With PBEsol, we obtain for VMnFe4 [P-6m2] (+3% biaxial strain in the (0001) plane) (remark: doubtful) an εzz (z normal to the (0001) plane) of -1.611 %.
With PBE, we obtain for NaNbS2 [No. 194] (biaxially strained by -1.5% in the (0001) plane) an εzz (z normal to the (0001) plane) of 0.904 %.
With PBEsol, we obtain for Bi3Sb5 [No. 160] (biaxially strained by +1.5% in the (0001) plane) an εzz (z normal to the (0001) plane) of -1.569 %.
With PBEsol, we obtain for Al2InGa3Sb6 [P31m] (+2.4% biaxial strain in the (0001) plane) an εzz (z normal to the (0001) plane) of -1.109 %.
Calculations on ordered W0.8Mo0.2N [No. 187] (biaxially strained by +2% in the (0001) plane) with PBEsol yield an εzz (z normal to the (0001) plane) of -1.312 %.
Calculations on Co2Ni3Si10 [R-3m] (+0.8% biaxial strain in the (0001) plane) with PBEsol yield an εzz (z normal to the (0001) plane) of -0.527 %.
Calculations on Ti4In2CO [No. 164] (biaxially strained by -0.5% in the (0001) plane) with PBEsol yield an εzz (z normal to the (0001) plane) of 0.370 %.
Calculations on CdB2HfO6 [No. 148] (biaxially strained by +0.8% in the (0001) plane) with PBEsol yield an εzz (z normal to the (0001) plane) of -1.025 %.
With PBE, we obtain for colquiriite LiCAF (biaxially strained by +2% in the (0001) plane) an εzz (z normal to the (0001) plane) of -1.846 %.
With PBEsol, we obtain for PtNiTe2 [No. 160] (biaxially strained by -1.6% in the (0001) plane) an εzz (z normal to the (0001) plane) of 2.057 %.
Calculations on HfWCSi [No. 160] (biaxially strained by -2% in the (0001) plane) with PBEsol yield an εzz (z normal to the (0001) plane) of 2.543 %.
With PBE, we obtain for Ti2Si3C5 [No. 160] (biaxially strained by +1.5% in the (0001) plane) an εzz (z normal to the (0001) plane) of -0.734 %.
With PBE, we obtain for magnesium metasilicate [No. 161] (biaxially strained by -2.4% in the (0001) plane) an εzz (z normal to the (0001) plane) of 1.377 %.
Calculations on InGaPAs [R3m] (+2.4% biaxial strain in the (0001) plane) with LDA yield an εzz (z normal to the (0001) plane) of -1.281 %.
With PBE, we obtain for Ta4Nb3C7 [No. 166] (biaxially strained by +2% in the (0001) plane) an εzz (z normal to the (0001) plane) of -1.396 %.
With r2SCAN, we obtain for C14 HfAl2 [No. 194] (biaxially strained by +1% in the (0001) plane) an εzz (z normal to the (0001) plane) of -0.505 %.
With PBE, we obtain for NbWCN [No. 156] (biaxially strained by +1.5% in the (0001) plane) an εzz (z normal to the (0001) plane) of -0.523 %.
Calculations on NbMo3S8 [No. 187] (biaxially strained by +3% in the (0001) plane) with PBE+D3(BJ) yield an εzz (z normal to the (0001) plane) of -0.830 %.
Calculations on ferroelectric lithium tantalate (biaxially strained by +3.6% in the (0001) plane) with PBE yield an εzz (z normal to the (0001) plane) of -1.834 %.
With PBE, we obtain for RuIrSi4 [No. 166] (biaxially strained by -0.5% in the (0001) plane) an εzz (z normal to the (0001) plane) of 0.860 %.
With rVV10, we obtain for Ga4TeSeS2 [No. 156] (biaxially strained by +0.5% in the (0001) plane) an εzz (z normal to the (0001) plane) of -0.354 %.
With PBE+D3(BJ), we obtain for tetradymite-type Sb2SeTe2 (biaxially strained by +1.6% in the (0001) plane) an εzz (z normal to the (0001) plane) of -1.722 %.
With PBE, we obtain for Eu2SeTe [R-3m] (-1.6% biaxial strain in the (0001) plane) an εzz (z normal to the (0001) plane) of 1.323 %.
With PBEsol, we obtain for IGZO [No. 160] (biaxially strained by +1% in the (0001) plane) an εzz (z normal to the (0001) plane) of -0.976 %.
Calculations on Hf3P2S3 [No. 189] (biaxially strained by -1.5% in the (0001) plane) with PBE yield an εzz (z normal to the (0001) plane) of 0.756 %.
With rev-vdW-DF2, we obtain for WMoTe4 [P-6m2] (+0.5% biaxial strain in the (0001) plane) an εzz (z normal to the (0001) plane) of -0.229 %.
Calculations on Mg2GeSiO6 [No. 146] (biaxially strained by -3.6% in the (0001) plane) with PBEsol yield an εzz (z normal to the (0001) plane) of 1.970 %.
Calculations on Ga2AlAs3 [No. 156] (biaxially strained by -1.5% in the (0001) plane) with PBEsol yield an εzz (z normal to the (0001) plane) of 0.742 %.
With PBE, we obtain for K4ZnP2 [No. 166] (biaxially strained by +0.5% in the (0001) plane) an εzz (z normal to the (0001) plane) of -0.173 %.
Calculations on In4Te2SeS [No. 156] (biaxially strained by -2% in the (0001) plane) with PBE+D3(BJ) yield an εzz (z normal to the (0001) plane) of 1.413 %.
With PBEsol, we obtain for Pb2MgS2Se [No. 164] (biaxially strained by +3% in the (0001) plane) an εzz (z normal to the (0001) plane) of -2.955 %.
With PBE+D3(BJ), we obtain for In3GaTeSe3 [No. 156] (biaxially strained by +1.2% in the (0001) plane) an εzz (z normal to the (0001) plane) of -0.914 %.